B substituting for Si in GeSiO4 in Pc (1 in 4) was studied in HSE06@PBE, where its calculated widest gap near the Fermi level equals 5.104 eV, its calculated gap between filled and empty levels equals 1.068 eV, its net spin moment of the cell equals 1 μB and its largest spin moment on one atom equals 0.193 μB. Sb at the Se position in trigonal W₂S₃Se in No. 164 (1/6 substitution) was studied in optB86b-vdW (remark: doubtful: it includes the strain energy of another functional's geometry), where its substitution energy equals 2.21 eV. Within r²SCAN+D3(BJ), trigonal ScCu₂GaO₄(112̄0) in No. 164 (7.7 Å thick) is found to have an electron affinity of 3.06 eV. Within DFT (LDA), a 2D form of rhombohedral GeSb₂S₂Te₂ in No. 160 (2L) (remark: doubtful) is found to have an ionization potential of 5.17 eV. A neutral C vacancy (site 2 of 4) in Al3V3C4O4 in Pm (28-atom cell) was studied in DFT-PBE, where its mean outward shift of the defect site's first shell of neighbours equals 0.093 Å and its largest shift of a host atom equals 0.396 Å. Within HSE06@PBE, a 2D form of rhombohedral SrSbSe₃ in No. 148 (2L) is found to have an electron affinity of 4.40 eV. Within MACE-MPA-0 (machine-learned potential), Si substituting for Al in InAlP2 in P-4m2 (1 in 8) is found to have a substitution energy of 1.27 eV. Within MACE-MPA-0 (machine-learned potential), Cr at the vanadium position in trigonal HfVS₄ in No. 164 (1/4 substitution) (remark: doubtful: it includes the strain energy of another functional's geometry) is found to have a substitution energy of 0.65 eV.